Computed values

PET-MAD-S 1.6 (machine-learned potential) run on IrRh (Pmmm) finished: volume = 14.0 Å³/atom